Computed values

According to DFT (r2SCAN), Al2PtNi (No. 123) ([100]–[001] shear strain: +1.5%) has a mean distance to the nearest neighbour of 2.566 Å, a shortest distance from Ni to its first shell of neighbours of 2.566 Å and a longest distance from Ni to its first shell of neighbours of 3.203 Å.
At the DFT (PBEsol) level, Rh5Co3 (No. 123) (fixed Co3Pd5 cell) shows a mean distance to the nearest neighbour of 2.611 Å and a mean distance from the Rh site to its 12 nearest neighbours of 2.662 Å.
According to hybrid DFT (HSE06), Mg5Hg2Se7 (R3m) (on the lattice of Cd5Hg2Se7) has a mean distance to the nearest neighbour of 2.652 Å and a mean distance from the Mg site to its 4 nearest neighbours of 2.649 Å.
At the DFT (r2SCAN) level, CuPt5 (No. 189) ([0001]–[1-100] shear strain: +1.8%) shows a mean distance to the nearest neighbour of 2.732 Å, a shortest distance from Pt to its first shell of neighbours of 2.731 Å and a longest distance from Pt to its first shell of neighbours of 2.811 Å.
According to DFT (r2SCAN), GaCuMg4 (No. 97) (+2.4% equibiaxial strain in (110), other strain components zero) has a mean distance to the nearest neighbour of 2.769 Å, a shortest distance from Cu to its first shell of neighbours of 2.667 Å and a longest distance from Cu to its first shell of neighbours of 2.837 Å.
At the DFT (r2SCAN) level, AlIn2PN4 (No. 6) (fixed In2AlBN4 cell) shows a mean distance to the nearest neighbour of 1.833 Å and a mean distance from the P site to its 2 nearest neighbours of 1.689 Å.
At the r2SCAN+rVV10 level, InBN2 (P-6m2) (on the lattice of GaBN2) shows a mean distance to the nearest neighbour of 1.689 Å and a mean distance from the In site to its 3 nearest neighbours of 1.689 Å.
According to DFT (PBEsol), NiCoFeV (No. 47) (fixed VRuCoNi cell) (remark: doubtful) has a mean distance to the nearest neighbour of 2.507 Å and a mean distance from the Fe site to its 12 nearest neighbours of 2.535 Å.
According to DFT (r2SCAN), a 2D sheet of Pt2SSe3 has a mean distance to the nearest neighbour of 2.455 Å, a height between the outermost atoms of 2.710 Å, a lattice constant a of 3.660 Å, a lattice constant b of 6.339 Å and a mean distance from the Pt site to its 6 nearest neighbours of 2.482 Å.
At the DFT (PBEsol) level, chalcopyrite InAuSe2 (fixed AgInSe2 cell) shows a mean distance to the nearest neighbour of 2.596 Å and a mean distance from the Au site to its 4 nearest neighbours of 2.584 Å.
According to DFT (r2SCAN), CuNa2F4 (No. 14) (+2.4% equibiaxial strain in (010), other strain components zero) has a mean distance to the nearest neighbour of 2.029 Å, a shortest distance from F to its first shell of neighbours of 1.905 Å and a longest distance from F to its first shell of neighbours of 1.945 Å.
According to hybrid DFT (HSE06), baddeleyite TiO2 (+3% uniaxial deformation along [010], cell otherwise fixed) has a mean distance to the nearest neighbour of 1.900 Å, a shortest distance from O to its first shell of neighbours of 1.869 Å and a longest distance from O to its first shell of neighbours of 2.350 Å.
According to DFT (PBEsol), B2 RhMn (moments aligned ↑↑↓) has a mean distance to the nearest neighbour of 2.587 Å.
At the r2SCAN+D3(BJ) level, C3H5NSe2 (No. 2) (fixed C3H5NS2 cell) shows a mean distance to the nearest neighbour of 1.237 Å and a mean distance from the Se site to its first shell of neighbours of 1.883 Å.
At the DFT (PBEsol) level, BiInCuAu3 (No. 156) (fixed Ni3CuInBi cell) shows a mean distance to the nearest neighbour of 2.559 Å and a mean distance from the Au site to its first shell of neighbours of 2.792 Å.
At the DFT (r2SCAN) level, Zn2Pd5Cd (No. 139) (fixed CdAg5Zn2 cell) shows a mean distance to the nearest neighbour of 2.803 Å and a mean distance from the Pd site to its 14 nearest neighbours of 2.988 Å.
According to DFT (r2SCAN), GaKOS (No. 25) (fixed KGaOSe cell) has a mean distance to the nearest neighbour of 2.227 Å and a mean distance from the S site to its 2 nearest neighbours of 2.334 Å.
According to HSE06+D3, C2H6Cl5SeTa (No. 36) (+2% equibiaxial strain in (001), other strain components zero) has a mean distance to the nearest neighbour of 1.633 Å, a shortest distance from Cl to its first shell of neighbours of 2.289 Å and a longest distance from Cl to its first shell of neighbours of 2.330 Å.
At the DFT (r2SCAN) level, Co2ZrMg (No. 225) (+4.5% equibiaxial strain in (110), other strain components zero) shows a mean distance to the nearest neighbour of 2.691 Å, a shortest distance from Co to its first shell of neighbours of 2.690 Å and a longest distance from Co to its first shell of neighbours of 2.772 Å.
According to DFT (r2SCAN), SrRhAg2F8 (I-4m2) (at 8 GPa) (remark: doubtful) has a mean distance to the nearest neighbour of 2.171 Å.
At the hybrid DFT (HSE06) level, HfPbSiO5 (No. 15) (fixed CaHfSiO5 cell) shows a mean distance to the nearest neighbour of 1.791 Å and a mean distance from the Pb site to its 5 nearest neighbours of 2.489 Å.
According to DFT (r2SCAN), Mo3NbCN3 (No. 156) (+2.4% equibiaxial strain in (0001), other strain components zero) has a mean distance to the nearest neighbour of 2.194 Å, a shortest distance from Nb to its first shell of neighbours of 2.270 Å and a longest distance from Nb to its first shell of neighbours of 2.276 Å.
At the DFT (PBEsol) level, Sn4Cd3PbSe2Te6 (Pm) (on the lattice of Sn4PbGe3Se2Te6) shows a mean distance to the nearest neighbour of 2.998 Å and a mean distance from the Cd site to its 6 nearest neighbours of 2.996 Å.
According to DFT (PBEsol), a 2D sheet of As4S3Te3 (biaxially strained in plane by +1.5%) has a mean distance to the nearest neighbour of 2.536 Å, a height between the outermost atoms of 6.648 Å, a shortest distance from As to its first shell of neighbours of 2.331 Å and a longest distance from As to its first shell of neighbours of 3.261 Å.
According to DFT (r2SCAN), CrB3 (No. 166) (fixed MoB3 cell) has a mean distance to the nearest neighbour of 1.869 Å and a mean distance from the Cr site to its 12 nearest neighbours of 2.332 Å.
According to r2SCAN+D3(BJ), cyclododecasulfur (S) (+2.4% equibiaxial strain in (010), other strain components zero) has a mean distance to the nearest neighbour of 2.051 Å, a shortest distance from S to its first shell of neighbours of 2.050 Å and a longest distance from S to its first shell of neighbours of 2.053 Å.
At the hybrid DFT (HSE06) level, Be2Zn3S5 (R3m) (+2.4% uniaxial strain along [0001], other dimensions held) shows a mean distance to the nearest neighbour of 2.228 Å, a shortest distance from Be to its first shell of neighbours of 2.114 Å and a longest distance from Be to its first shell of neighbours of 2.225 Å.
According to DFT (r2SCAN), Zn2Au2LaCd (No. 12) (fixed MgLaAu2Zn2 cell) has a mean distance to the nearest neighbour of 2.760 Å and a mean distance from the Cd site to its 12 nearest neighbours of 2.969 Å.
At the r2SCAN+D3(BJ) level, α-SnO ([001]–[110] shear strain: +1.2%) shows a mean distance to the nearest neighbour of 2.216 Å, a shortest distance from O to its first shell of neighbours of 2.216 Å and a longest distance from O to its first shell of neighbours of 2.217 Å.
According to DFT (r2SCAN), MoNb4Hf4 (No. 139) (fixed Ta4Nb4Mo cell) has a mean distance to the nearest neighbour of 2.748 Å and a mean distance from the Hf site to its 14 nearest neighbours of 3.052 Å.
According to hybrid DFT (HSE06), HfTi3O8 (Immm) (+1.6% uniaxial strain along [100], other dimensions held) has a mean distance to the nearest neighbour of 1.968 Å, a shortest distance from O to its first shell of neighbours of 1.943 Å and a longest distance from O to its first shell of neighbours of 2.079 Å.
At the DFT (PBEsol) level, Ge5SnS5Se (No. 156) (-4.5% equibiaxial strain in (10-10), other strain components zero) shows a mean distance to the nearest neighbour of 2.607 Å, a shortest distance from Sn to its first shell of neighbours of 2.759 Å and a longest distance from Sn to its first shell of neighbours of 2.796 Å.